Computed values

Crystal & Space group & System & Method & Remark & Result & measured \\
\hline
rhombohedral TlCo₂SbO₆ & R3̄, no. 148 & spin-paired calculation & r2SCAN+rVV10 & - & ρ 6.20 g/cm^3; atomization energy per atom 4.58 eV per atom & - \\
K2Pu3O10 & I4/mmm & - & r2SCAN & - & V/N 15.1 A^3/atom & - \\
rhombohedral Sc₂PdAl₃ & R3̄m, no. 166 & - & r2SCAN & - & magnetic moment 0.00 Bohr magnetons per atom & - \\
tetragonal Sr₂Mg₂Mn₂Sn₃ & I4mm, no. 107 & - & r2SCAN & - & maximum on-site magnetic moment 4.24 Bohr magnetons; saturation magnetization 0.00 T; magnitude of the spin polarisation P at the Fermi energy 0.0 %; energy of the lowest non-ferromagnetic order relative to the ferromagnetic state -179 meV per magnetic atom & - \\
orthorhombic S₂Br₂ & Aea2, no. 41 & - & r2SCAN+rVV10 & - & formation enthalpy 0.01 eV per atom & - \\
orthorhombic CeIrSi₂ & Cmcm, no. 63 & - & PBE & - & formation enthalpy -0.94 eV per atom & - \\
tetragonal USbS & I4/mmm, no. 139 & - & r2SCAN+rVV10 & the magnetic order is undecided & maximum on-site magnetic moment 2.52 Bohr magnetons; saturation magnetization 0.45 T; magnitude of the spin polarisation P at the Fermi energy 68 %; energy of the lowest non-ferromagnetic order relative to the ferromagnetic state 1 meV per magnetic atom & - \\
trigonal Ti₃Al₂B₄N₃ & P3̄m1, no. 164 & - & PBE & - & magnetic moment 0.00 Bohr magnetons per atom & - \\
tetragonal NbF₄ & I4/mmm, no. 139 & - & r2SCAN & - & magnetic moment 0.00 Bohr magnetons per atom & - \\
RbHS·H2O & Cmc21 & - & rev-vdW-DF2 & - & V/N 16.5 A^3/atom & - \\
Ni2PtH5 & I-4m2 & - & r2SCAN & - & magnetic moment 0.00 Bohr magnetons per atom & - \\
orthorhombic Ce₃Si₂B₁₂ & Cmmm, no. 65 & compare: elements & PBEsol & - & volume V from the PBE functional revised for solids (PBEsol) 11.35 A^3/atom; energy of formation ΔE_f (GGA-PBEsol) -0.530 eV per atom; PBEsol max. site moment 0.28 Bohr magnetons & - \\
tetragonal Y₃Mn₂CoSi₃ & P4/nmm, no. 129 & - & r2SCAN & - & V/N 18.7 A^3/atom & - \\
tetragonal Mg₃Ru₅PdSn₃ & I4̄m2, no. 119 & - & derived from the RPA on formation and cohesion (on PBEsol's orbitals) & - & formation energy per magnesium atom in the random phase approximation -1.11 eV & - \\
MnCrN2 & I-42d & - & r2SCAN+rVV10 & - & formation enthalpy -0.65 eV per atom & - \\
orthorhombic Pd₂RhTe₂ & Ibam, no. 72 & spin-paired calculation & r2SCAN & - & ρ 9.73 g/cm^3; atomization energy per atom 4.02 eV per atom; total density of states (TDOS) at E_F 0.33 per eV per atom & - \\
cubic Co₂ReSn & Fm3̄m, no. 225 & - & r2SCAN & - & V/N 14.1 A^3/atom & - \\
orthorhombic KFeSe₂ & Pna2₁, no. 33 & - & r2SCAN & - & V/N 28.9 A^3/atom & - \\
tetragonal Mn₂TaO₆ & P4₂/mnm, no. 136 & - & PBE & - & magnetic moment 0.00 Bohr magnetons per atom & - \\
hexagonal Ca₂Cl₃ & P6₃mc, no. 186 & - & r2SCAN+rVV10 & - & formation enthalpy -2.48 eV per atom & - \\
rhombohedral NiVReO₇ & R3, no. 146 & - & r2SCAN+U & - & ρ 3.90 g/cm^3; formation energy ΔE_cp relative to the most competing phases 77 meV atom⁻¹ & - \\
B-type Ho₂O₃ & - & - & r2SCAN & - & ρ 9.33 g/cm^3; formation energy ΔE_cp relative to the most competing phases 32 meV atom⁻¹ & Ho2O3 (cubic, Ia-3): density = 8310 kg/m³ \\
hexagonal K₃As & P6₃/mmc, no. 194 & - & r2SCAN & - & ρ 2.15 g/cm^3; atomization energy per atom 1.82 eV per atom & density = 2.14 g/cm³ (hexagonal, calculated density) \\
orthorhombic NiFe₂S₆ & Pnnm, no. 58 & - & PBE & - & V/N 14.1 A^3/atom & - \\